First-principles data

A sheet of Sb2Se3 (space group Pnma) (1 layer) was studied in HSE06@PBE, where its calculated minimum direct energy gap equals 1.381 eV. Experiment gives bulk Sb2Se3 (orthorhombic, Pnma) a smallest direct gap of 1.17 eV (298 K).
Within GGA-PBEsol, the (0001) surface of hcp magnesium metal (10.3 Å thin film) is found to have a work function Φ of 3.82 eV. In experiments on it, the work function is 3.86 eV (hcp, (0001) face).
Within MS2, an atomically thin sheet of chromium sulfur bromide (CrSBr) (space group Pmmn, no. 59) (2-layer) is found to have a net magnetic moment μ of 1.00 μB per atom.
SrCd$_{2}$PSb (space group P3m1, no. 156) was studied in GGA-PBEsol (remark: without LO-TO splitting), where its highest phonon wavenumber at q = 0 (without LO–TO splitting) equals 215 1/cm.
Within r²SCAN+rVV10, Al$_{2}$InGaN$_{2}$As$_{2}$ (space group Cmm2, no. 35) is found to have a DOS within ~0.4 eV of E$_{F}$ of 0.218 states/eV per atom.
Within r2SCAN meta-GGA, C15 ZrMo$_{2}$ is found to have a unit-cell edge length a of 7.599 Å. Measurements on it find a = 7.598 Å (Laves).
$\mathrm{Si_{N}}$ (site 2 of 4) in ScAl$_{3}$N$_{4}$ (space group Pm, no. 6) (12.5% Si doping) was studied in GGA-PBEsol, where its unit-cell edge length a equals 5.433 Å, its b-axis lattice constant equals 3.211 Å, its unit-cell edge length c equals 5.776 Å, its ⟨d$_{NN}$⟩ (dopant site, 4-fold coordination) equals 2.295 Å and its change in cell volume per atom equals 11.31 %.
Within AM05, the (010) surface of ZrGe (space group Pnma) (7.9 Å film) is found to have a work function Φ of 3.48 eV.